HSE06 predicts that ordered CdSe₀.₅Te₀.₅ [No. 115] (+3% uniaxial strain along [100], other dimensions held) has a calculated minimum direct energy gap of 0.910 eV.
PBEsol gives MnMo7 [P4/mmm] (+0.8% biaxial strain in the (100) plane) a magnetic moment of 0.18 μB/atom.